DFT results

crystal, space group, case, theory, remark, E_form [eV per atom], experiment
RuRhCo, P3m1, -, TM, doubtful: it includes the strain energy of another functional's geometry, 0.1, -
Au₈Zn₂In, No. 12, -, HSE06 hybrid DFT, -, -0.2, -
V₃S₃Se₂Te, No. 156, -, HSE06+D3(BJ), doubtful: it includes the strain energy of another functional's geometry, -0.9, -
CsLiZnF6, P-31c, -, PET-MAD-S 1.6 (machine-learned potential), -, -2.2, -
Cr4InGa, P4/nmm, -, r²SCAN+rVV10, doubtful: it includes the strain energy of another functional's geometry, 0.2, -
MgAlInPbO₆, No. 146, -, HSE06 hybrid DFT, -, -2.0, -
Mg₂SnO₄, No. 36, -, HSE06 hybrid DFT, -, -2.3, -
LaPd₂GeSb, No. 129, -, SCAN, doubtful: it includes the strain energy of another functional's geometry, -1.0, -
Cu2Al2SiGeSe8, C2, -, r2SCAN meta-GGA, -, -0.6, -
BaO₄, No. 10, -, DFT-LDA, doubtful: it includes the strain energy of another functional's geometry, -1.3, -
AuLi₂, No. 62, -, DFT-LDA, doubtful: it includes the strain energy of another functional's geometry, -0.5, -
In₃P₂As, No. 115, P-4m2 order with 22% unlike pairs, DFT (PBEsol), -, -0.2, -
SrPdNi₄, No. 187, -, DFT (PBEsol), -, 0.0, -
Hf₆ZrTiO₂, No. 123, -, r²SCAN+D3(BJ), -, -1.1, -
PbHgSe2, Amm2, -, DFT-LDA, doubtful: it includes the strain energy of another functional's geometry, -0.2, -
Ta₃VCo₂, No. 42, -, r²SCAN+rVV10, -, -0.1, -
AgVS₂, No. 194, -, r2SCAN meta-GGA, -, -0.7, -
ZrRuFeSn, No. 215, -, DFT (PBEsol), -, -0.4, -
La₄YZr₃Bi₂Sb₂, No. 5, -, r²SCAN+D3(BJ)-ATM, doubtful: it includes the strain energy of another functional's geometry, -0.8, -
scheelite-type BaMoO4, I41/a, -, r2SCAN meta-GGA, -, -2.8, formation enthalpy -1538 kJ/mol (tetragonal)
SrCd₃Au₄, No. 156, -, r2SCAN meta-GGA, -, -0.3, -
Zr₂TlN MAX phase, -, -, TM, doubtful: it includes the strain energy of another functional's geometry, -1.1, -
Mn₄FePtCo₄, No. 99, -, DFT (PBEsol), -, 0.0, -
SrHfPb2O6, F-43m, -, HSE06 hybrid DFT, -, -2.2, -
RhIn₂, No. 69, -, r2SCAN meta-GGA, -, -0.4, -
RaAg₂SiS₄, No. 23, -, DFT (PBEsol), -, -0.9, -
MnNiZn₆, No. 139, -, DFT (PBEsol), -, -0.1, -
Ca₄Ti₃O₁₀, No. 139, -, N12, -, -3.0, "Ca4Ti3O10 (orthorhombic, Pbca): formation enthalpy -5671.8 kJ/mol (298 K)"
Cd3ZnSTeSe2, Amm2, -, DFT (PBEsol), -, -0.5, -
Sc₅RhPt₄, No. 123, -, DFT (PBEsol), -, -1.2, -
Lu₂Pd₃ZnSi₄, No. 115, -, r2SCAN meta-GGA, -, -0.8, -
Ni3PdPt4Ga4, Cm, -, SOGGA, doubtful: it includes the strain energy of another functional's geometry, -0.4, -